Formula, Case, Functional, Remark, E_b per interface [meV/Å^2]
4-layer stack of BN in Ab Bc Ca Ab stacking, "sites lettered from the bottom, anions in capitals", rev-vdW-DF2, not checked against measurements; this method probably binds layers somewhat too strongly, 21.12